DFT results

BLYP predicts that Zr2Mo3WN6 (Cm) (remark: doubtful: it includes the strain energy of another functional's geometry) has a formation energy from the elements of -0.84 eV per atom.